r2SCAN+U, with Gd³⁺ and U = 5 eV run on GdMnOsH6 (#216), U: 5, valence: 3 finished: position of the highest occupied 4f level (r2SCAN+U) = -9.0 eV, lowest-lying empty 4f level position calculated with r2SCAN + Hubbard U = 2.8 eV
r2SCAN+U, with Yb²⁺ and U = 5 eV run on La2Yb (I4/mmm), U: 5, valence: 2 finished: position of the highest occupied 4f level (r2SCAN+U) = -1.6 eV